First-principles data

We ran r2SCAN+rVV10 on a surface As atom (bonded to 3 Ga, and to Ru of the adsorbate; 0.1 Å below the adsorbate-free surface's top heavy atom) beside intact adsorbed RuO4 on bare GaAs(110) (coverage 0.74 per nm²) (remark: partly dissociated, with a bond stretched by over 18%; a bond of the surface opens) and found that its smallest bond length d(As–Ga) is 2.48 Å, its longest As–Ga bond is 2.53 Å and its arsenic–ruthenium bond distance to the adsorbate is 2.60 Å.